Simulation summary

ZnPbPF (space group P4/nmm)
functional: SevenNet-l3i5 (machine-learned potential)
bulk modulus: 68 GPa

Ni4Al3In (space group Im-3m), Sn substituting for In, 1 in 4
functional: DFT (LDA)
density of states within about 0.4 eV of the Fermi level: 0.442 states/eV per atom